DFT results

Ga-vacancy defect near the interface of a pseudomorphically strained Al$_{0.25}$Ga$_{0.75}$N epilayer on GaN(0001), 3.5 Å inside Al$_{0.25}$Ga$_{0.75}$N, measured from interface 2 with the N-polar (000$\bar{1}$) face of GaN, bonded to 4 N | hybrid DFT (HSE06) (remark: one site in one model; the defect moves or rebonds away from this site; this method missed its lab check) | Fermi contact coupling of 14N at the atom carrying the most spin, charge state +4: 30.9 MHz